{"formula": "Ga2O3 in the amorphous phase", "case": "O atom (bonded to 3 Ga; 2.95 Å from the defect) at an O vacancy holding one H (charge +1; as H on metal; the missing O was bonded to 3 Ga; nearest metals Ga at 1.7 Å, Ga at 2.1 Å, Ga at 2.3 Å, Ga at 3.3 Å and Ga at 3.3 Å)", "xc": "r2SCAN", "remark": "such values missed their lab check; a learned potential made the glass", "¹⁷O C_Q [MHz]": 5.98, "ηQ": 0.15}
{"formula": "β-Si3N4(0001) with 6.0 NH2 and 6.0 NH per nm², after adding 2.7 HCl per nm²", "case": "one impact of a neutral 25 eV Ar atom, normally incident, aim offset 0.1 Å from the highest Si atom, line passing H (4.3 Å above the top) at 1.66 Å and N (3.3 Å above the top) at 1.73 Å, slab 0 K, depth origin at the host's highest atom, increasing downward, negative above", "xc": "r²SCAN molecular dynamics", "remark": "the total energy wasn't well conserved; one trajectory, not a mean", "ΔE_pot at 1.2 fs [eV]": -0.01, "ΔE_pot at 7.1 fs [eV]": 0.01, "ΔE_pot at 13 fs [eV]": 0.25, "ΔE_pot at 18.9 fs [eV]": 1.10, "ΔE_pot at 25 fs [eV]": 2.17, "ΔE_pot at 31.2 fs [eV]": 2.18}
{"formula": "amorphous phase of Ni60Al15O25", "case": "liquid-quenched, aligned initial moments, atoms fixed, σ = σ↑ + σ↓", "xc": "r²SCAN + Kubo-Greenwood on PBEsol geometries", "remark": "the same calculation in PBEsol missed its lab check on glasses; the cells have too few levels near the Fermi level for a sure extrapolation; spin mixing could raise it; its elements have begun to separate, so it may depend on the cell's size; this functional tends to overestimate metals' moments; a learned potential made the glass", "ρ0 [micro-ohm cm]": 201}
{"formula": "molybdenum phosphide", "sg": "P-6m2", "case": "Si_{i}", "xc": "RPBE on r²SCAN geometries", "remark": "not checked against measurements", "E_sol(Si) vs. bulk Si [eV]": 4.61}
{"formula": "Si(100)-(2×1), with one H on each dimer atom", "case": "C atom (in C5H12CuNO; bonded to 2 H, N and C) of the adsorbed product of the step Si-H* + Cu(dmap)2 → Si-Cu(dmap)* + Hdmap (dmap = 1-dimethylamino-2-propoxo), coverage 0.85 per nm²", "xc": "r²SCAN+rVV10", "remark": "the product may have lower forms", "shortest C–H bond [Å]": 1.09, "longest C–H bond length [Å]": 1.10, "C-N bond distance [Å]": 1.48, "d_C-C [Å]": 1.53, "vertical distance above the highest heavy atom of the adsorbate-free surface [Å]": 3.7}
{"formula": "OH-terminated amorphous SiO2 (4.1 OH nm⁻²)", "case": "band of the Hf-Cl stretch of Cl bonded to Hf (one mode per cell) at the reacting site before the step (O)2HfCl2* + H2O → (O)2HfCl(OH)* + HCl (earlier: HfCl4 binds at O-H and loses Cl as HCl, then the grafted group loses Cl as HCl to another O-H), cell covering 1.5 square nanometres", "xc": "HSE06-D3(BJ)", "remark": "not checked against measurements; one small patch, and a learned potential made the glass; less sure, as it couples to atoms that were held", "per-cell infrared absorption intensity for light polarized normal to the surface [km/mol]": 44}
{"formula": "clean GaP(110) surface", "case": "reaction Te (adatom) + P (top layer) → Te (top layer) + P (adatom) (an adatom's exchange into the top layer), cell cross-section 1.25 nm² parallel to the surface", "xc": "rev-vdW-DF2//r²SCAN+rVV10", "remark": "not checked against measurements", "energy barrier from a local minimum to a saddle point, largest along the path [eV]": 0.92, "ΔE‡_rev, largest rise from a minimum to a saddle [eV]": 0.47}
{"formula": "indium gallium oxide (amorphous, 1 In per 2 Ga)", "case": "O atom (bonded to 1 In and 2 Ga; 3.57 Å from the defect) at interstitial H (charge -1; as a hydroxyl; nearest metals In at 2.5 Å, In at 2.5 Å, In at 2.5 Å, Ga at 2.9 Å and Ga at 3.1 Å)", "xc": "r2SCAN", "remark": "not checked against measurements; a learned potential made the glass; metals trap two of the electrons, and in HSE06 such forms are almost never as stable as charge +1; includes a lasting rearrangement of the glass; without the cell's charged background, about 0.2 eV higher per unit of positive charge; with the core hole its sign may differ", "initial-state contribution to the O 1s binding energy shift from the average over O atoms in the defect-free film [eV]": -0.38, "O 1s binding energy shift without final-state effects, relative to the same atom in the absence of the defect [eV]": 0.00}